Simulation summary

## Ta(CH3C(CH2)(CH3)N)(N(CH3)2)3 adsorbed on Si-terminated TaSi2(10-12)
rev-vdW-DF2 results
maximum C-N bond length within the adsorbate: 1.49 angstrom

## Al(CH3CH(CH2)CH3)(Me-amd) adsorbed on Al/Co-terminated CoAl(110), Me-amd: N,N'-dimethylacetamidinate
rev-vdW-DF2 results
maximum C-N bond length within the adsorbate: 1.47 angstrom

## Zr(CH3NCH2)(N(CH3)2)3 adsorbed on Si-terminated ZrSi2(021) (axes c < a < b)
rev-vdW-DF2 results
maximum C-N bond length within the adsorbate: 1.48 angstrom

## Si(CH3)(OCH(CH2N(CH3)2)(CH3)) adsorbed on Ni(111)
rev-vdW-DF2 results
maximum C-N bond length within the adsorbate: 1.50 angstrom

## Ti(CH$_{3}$NCH$_{2}$)(N(CH$_{3}$)$_{2}$)Cl$_{2}$ on Al-terminated Al$_{3}$Ti(110)
rev-vdW-DF2 results
maximum C-N bond length within the adsorbate: 1.50 angstrom
maximum Ti-Cl bond length within the adsorbate: 2.40 angstrom

## Co(iPr-amd) adsorbed on Co/Si-terminated CoSi(100), iPr-amd: N,N'-diisopropylacetamidinate
rev-vdW-DF2 results
maximum C-N bond length within the adsorbate: 1.51 angstrom

## Ta(N(CH3)2)5(NH3) adsorbed on N-terminated ε-TaN(10-11)
rev-vdW-DF2 results
remark: some starts fell apart, so it may be short-lived
maximum C-N bond length within the adsorbate: 1.49 angstrom
maximum C-H bond length within the adsorbate: 1.17 angstrom

## W((CH3)3CN)2(N(CH3)2) adsorbed on W(110)
rev-vdW-DF2 results
maximum C-N bond length within the adsorbate: 1.51 angstrom

## OCHNCHCO_ads on copper (111)
rev-vdW-DF2 results
maximum C-N bond length within the adsorbate: 1.38 angstrom

## Al(dmap)Cl adsorbed on Al-terminated θ-CuAl2(001), dmap: 1-dimethylamino-2-propoxide
rev-vdW-DF2 results
maximum C-N bond length within the adsorbate: 1.49 angstrom
intra-adsorbate Al–Cl bond length: 2.19 angstrom

## Hf(CH$_{3}$NCH$_{2}$)(N(CH$_{3}$)$_{2}$)3 on the Hf/N-terminated HfN(100) surface
rev-vdW-DF2 results
remark: the program warned about an electronic state
maximum C-N bond length within the adsorbate: 1.48 angstrom

## Al(Me-amd)Cl$_{2}$ on IrAl(110) terminated by both Al and Ir, Me-amd: N,N'-dimethylacetamidinate
rev-vdW-DF2 results
maximum C-N bond length within the adsorbate: 1.49 angstrom
d(C–C) in the adsorbate: 1.51 angstrom
maximum Al-Cl bond length within the adsorbate: 2.25 angstrom

## Ni(CH3CH(CH3)NCHCNCH(CH3)CH3)(iPr-dad) adsorbed on Si-terminated NiSi2(111), iPr-dad: 1,4-diisopropyl-1,4-diazabutadiene
rev-vdW-DF2 results
maximum C-N bond length within the adsorbate: 1.49 angstrom
maximum Ni-C bond length within the adsorbate: 2.10 angstrom
intra-adsorbate Ni–N bond length: 1.92 angstrom